Simulation summary

Task: estimate the DD-r2SCAN result for Fe substituting for Hf in monoclinic HfO2 (in its lowest form at each charge) (remark: the supercell may bias an open shell's anisotropy; not checked against measurements).
Answer: slope of the formation energy with tensile biaxial strain in the (001) plane (charge -2, Fermi level at the valence band top) -77 meV/% and slope of the formation energy with tensile strain under uniaxial stress along [100] (charge -2, Fermi level at the valence band top) -106 meV/%

Task: estimate the DFT-r2SCAN result for Cd substituting for Si in β-Si3N4 (in its lowest form at each charge) (remark: the supercell may bias an open shell's anisotropy; not checked against measurements).
Answer: slope of the formation energy with tensile biaxial strain in the (001) plane (charge -1, Fermi level at the valence band top) -394 meV/%, slope of the formation energy with tensile strain under uniaxial stress along [100] (charge -1, Fermi level at the valence band top, minimum over orientations) -166 meV/% and slope of the formation energy with tensile strain under uniaxial stress along [100] (charge -1, Fermi level at the valence band top, maximum over orientations) -36 meV/%